NaCl-type NdN, geometry: r2SCAN
functional: HSE06
remark: 4f levels left out
computed band gap: 0.58 eV